| compound | space group | case | method | remark | result |
|---|---|---|---|---|---|
| gaseous RuMeF2 | - | name: difluoro(methyl)ruthenium | ωB97X-D3(BJ) | - | Ru partial atomic charge (Hirshfeld) 0.68 e; methyl ligand charge (Hirshfeld) -0.06 e; Hirshfeld atomic charge of each F -0.31 e; spin population (Hirshfeld) of the ruthenium atom 2.62; Hirshfeld spin population on the methyl ligand 0.01; Hirshfeld spin population per F atom 0.18 |
| amorphous multicomponent oxide with In, Ga and Zn cations in a mole ratio of 5:1:6 | - | Zn atom (neighbours O at 1.89, 1.89 and 1.92 Å; H at 1.77 Å; nearest metal Zn at 2.79 Å; 1.77 Å from the defect) at interstitial H (charge 0; as H on metal; nearest metals Zn at 1.8 Å, Zn at 1.8 Å, Zn at 1.8 Å, In at 2.9 Å and Zn at 3.3 Å) | DFT-r2SCAN | a learned potential made the glass; the structure isn't a minimum in HSE06; this form is never the stable one in HSE06 | integrated s spin density within the atom's PAW sphere -0.005 electrons; p-projected spin density integrated over the atomic PAW sphere 0.011 electrons; d-orbital spin population in the atom's PAW sphere 0.044 electrons |
| amorphous In-Ga-Zn oxide (In:Ga:Zn = 1:1:4) | - | In atom (neighbours O at 2.05, 2.06, 2.18, 2.19 and 2.30 Å; nearest metal Zn at 3.07 Å; 3.55 Å from the defect) at interstitial H (charge 0; as H on metal; nearest metals Zn at 1.7 Å, Zn at 2.0 Å, Zn at 3.0 Å, Zn at 3.2 Å and In at 3.3 Å) | DFT-r2SCAN | a learned potential made the glass; the structure isn't a minimum in HSE06; this method's Ga and In couplings were 30 to 70% too small in two measured radicals; the isotropic part lacks core polarization; this form is never the stable one in HSE06 | ¹¹⁵In isotropic hyperfine coupling constant -19.4 MHz; principal ¹¹⁵In hyperfine coupling constant of least magnitude -18.7 MHz; principal ¹¹⁵In hyperfine coupling constant of intermediate magnitude -19.6 MHz; ¹¹⁵In HFCC (largest-magnitude principal component) -19.9 MHz |
| CHCHCHCCH* → CHCHCH* + CHC* on Si-terminated TaSi2(10-12) | - | - | harmonic transition-state theory on RPBE//rev-vdW-DF2 | - | log10 of the forward rate coefficient in s⁻¹ at 200 °C -0.4; log10 of the forward rate coefficient in s⁻¹ at 300 °C 2.0; log10 of the forward rate coefficient in s⁻¹ at 400 °C 3.7; log10 of the reverse rate constant in s⁻¹ at 300 °C, per site at unit coverages -3.8 |
| monoclinic hafnium dioxide | P2_1/c, #14 | substitutional Ti impurity at the Hf site paired with interstitial F, ground-state configuration in each charge state | DFT-HSE06 | the supercell may bias an open shell's anisotropy; not checked against measurements | shift of the defect formation energy on -1.5% hydrostatic volume change, q = -2, Fermi level pinned at the valence band maximum 46 meV; shift of the defect formation energy on +1.5% hydrostatic volume change, q = -2, Fermi level pinned at the valence band maximum -6 meV; change in defect formation energy at -2% biaxial strain in the (001) plane for charge state -2, with the Fermi level at the VBM 72 meV; formation energy change ΔE_form at the VBM for defect charge -2 (uniaxial stress ∥ [100], -1% strain) 30 meV; formation energy change ΔE_form at the VBM for defect charge -2 (uniaxial stress ∥ [100], +1% strain) -30 meV |
| HBr on Mo(110) with 5.3 preadsorbed Br atoms per nm² | - | cell cross-section 1.12 nm^2 | rev-vdW-DF2 | - | shortest Br–Mo bond length between adsorbate and surface 2.75 angstrom; Br-H bond length of the adsorbed species 1.47 angstrom |
| Ta at the coincidence boundary between Mo (001) and TiN (001) | - | areal solute density 1/0.79 nm⁻², commensurate 8:9 surface cells, θ = 45°, ε(TiN) = -0.7%, -0.7% | DFT-PBEsol | the same calculation in r2SCAN missed its lab check; an idealized interface, with no sites tried inside the TiN | ΔW_sep per solute atom (Rice-Wang), solute on the Mo fracture surface, negative for embrittlement 0.31 eV |
| cleavage of the Zr–O bond by HF in water for the Zr(OH)3-OZr(OH)3 cluster model of ZrO2 | - | 3 additional explicit water molecules, 1 M etchant, pathway in which the metal first binds the incoming group | LC-ωPBE-D3(BJ)/SMD//B3LYP-D4 | this method missed its lab check; the change with temperature is unreliable; the metal has fewer neighbors than in many solids, so may react far more easily than its film; the metal may hold too few waters; ωB97M-V's barriers on metals are below measured ones; forms with a further bridge, which can be much lower, were left out | log10 of the reaction rate per bond in 1/s from the Eyring equation at 80 °C with 1 M etchant 4.6 |
| gas-phase dissociative electron attachment e⁻ + IrCp(NCMe) → IrCp⁻ + MeCN | - | NCMe: acetonitrile | B2GP-PLYP-D3(BJ)//ωB97X-D3(BJ) | not checked against measurements | reaction threshold energy from thermochemistry at 0 K 0.77 eV |
| otherwise clean 2×1 Si0.75Ge0.25(001) | - | reaction H* + H* → H2(g) (recombinative desorption) at neighbouring atoms of two dimers in one row (Si-H and Si-H), periodic surface cell, 2.41 nm² | RPBE//r²SCAN+rVV10 | not checked against measurements; one random arrangement of the alloy | net reaction energy to the desorbed, separated products 1.39 eV; reaction energy to the adsorbed products, before desorption 1.42 eV; product desorption energy -0.03 eV |
| gaseous Br2 | - | name: bromine | binary-encounter-Bethe (BEB) theory on Hartree-Fock orbitals with an ωB97M-V threshold | not checked against measurements | Maxwellian electron-impact ionization rate coefficient at Te = 2 eV 2.5e-16 m³/s; Maxwellian electron-impact ionization rate coefficient at Te = 3 eV 2.1e-15 m³/s; Maxwellian electron-impact ionization rate coefficient at Te = 5 eV 1.3e-14 m³/s; Maxwellian electron-impact ionization rate coefficient at Te = 10 eV 6.4e-14 m³/s |
| β-silicon nitride | - | substitutional Al impurity at the Si site paired with interstitial O, charge +1, spin 1, about C1 symmetry, nucleus: Si with 4 N at 1.71 to 1.78 Å, 1.78 Å from the atom with the most spin | PBEsol on HSE06 geometries | - | Voronoi spin population of the atom 0.001 electrons |
| gaseous NbFCl2 | - | name: dichlorofluoroniobium | binary-encounter-Bethe (BEB) theory on Hartree-Fock orbitals with an ωB97M-V threshold | not checked against measurements; Hartree-Fock's electronic state may differ from DFT's | total electron-impact ionization cross section at 10 eV 0.119 Å²; total electron-impact ionization cross section at 12 eV 0.334 Å²; total electron-impact ionization cross section at 15 eV 1.36 Å²; total electron-impact ionization cross section at 20 eV 3.91 Å²; total electron-impact ionization cross section at 30 eV 7.40 Å²; total electron-impact ionization cross section at 50 eV 10.3 Å² |
| gas-phase reaction SiH3(OiPr) → SiH3(OH) + propene | - | - | r²SCAN-D4//PBE0-D3(BJ) | not checked against measurements | Δ‡H at 298 K (one step) 225.5 kJ mol⁻¹ |
| O-vacancy defect in a-In-Ga-Zn-O of metal composition In:Ga:Zn = 2:1:3 (atomic) | - | structure 4, 162 atoms per cell, EF = EC, μ = ½E(O2) | HISS | a learned potential made the glass; not checked against measurements; corrected for the glass's own relaxation | formation energy of the most stable site plus percolation barrier for migration, charge +2 3.99 eV |
| breaking of the germanium–oxygen bond of GeF3-OSiH3, a cluster mimicking the oxide formed from SiGe, by the F⁻ ion in water | - | 3 additional explicit water molecules, 1 M etchant, associative mechanism | ωB97M-V/SMD//B3LYP-D4 | this method missed its lab check | ΔEel(separated reactants → reactant complex) -22.2 kJ mol⁻¹; electronic energy change from the separated reactants to the first intermediate (adduct) -129.4 kJ mol⁻¹; electronic energy of the second transition state relative to the separated reactants (Ge-F forms and 3 H transfers) -113.5 kJ/mol; ΔE_elec of INT2 (adduct) vs. separated reactants -171.5 kJ mol⁻¹; E(TS3) − E(separated reactants) for the step with 2 H transfers -138.5 kJ mol⁻¹; ΔE(IM3, adduct) relative to separated reactants -150.1 kJ mol⁻¹ |